Computed values

an extra Sb atom in organosilicate glass (SiCOH) with one methyl group to three Si (charge -1, mean over cells' lowest sites) was studied in DFT-r2SCAN (remark: this method missed its lab check; the glass is a bond-switching model), where its first-neighbour distance of the Sb atom equals 2.22 Å.